First-principles data

PET-OMAD-S (machine-learned potential) gives MgSnP2C2 in Pmm2 (remark: doubtful: it relaxed to a cell whose proportions differ from the given one's by over 8%) a formation energy of 0.3 eV/atom.

PBE+D3(BJ) gives PbSnO3 in R32 (remark: doubtful: it includes the strain energy of another functional's geometry) a formation energy of -1.4 eV/atom.

PBEsol predicts that GeSi₂C₂Sn in #156 has a formation energy of 0.4 eV/atom.

LDA predicts that AlGaN₂ in #156 (remark: doubtful: it includes the strain energy of another functional's geometry) has a formation energy of -1.3 eV/atom.

MS2 predicts that In₂PbO₄ in #40 (remark: doubtful: it includes the strain energy of another functional's geometry) has a formation energy of -1.3 eV/atom.

BLYP gives Sb2CoNiO6 in P4mm (remark: doubtful: it includes the strain energy of another functional's geometry) a formation energy of -0.8 eV/atom.

PBE predicts that AlAgCoAs in #6 has a formation energy of -0.1 eV/atom.

revPBE predicts that SnSi₃O₈ in #42 (remark: doubtful: it includes the strain energy of another functional's geometry) has a formation energy of -2.2 eV/atom.

MACE-MPA-0 (machine-learned potential) gives SnCuAg₂ in #156 a formation energy of 0.1 eV/atom.

PBEsol gives a 2D slab of MoTaSeTe₃ a formation energy of -0.4 eV/atom.

PBE gives FeNbGe in #46 a formation energy of -0.4 eV/atom.

PBEsol predicts that GaRe₄Y₂GeC₂ in #38 has a formation energy of -0.3 eV/atom.